{"formula": "In5PSb4", "sg": "No. 160", "xc": "PET-OMAD-S (machine-learned potential)", "heat of formation [eV/atom]": -0.07}